Computed values

Calculations on trigonal Ba3UHf2O9 (space group P-3m1) with r2SCAN+U yield a hole effective mass in the ab plane of 3.4 m₀.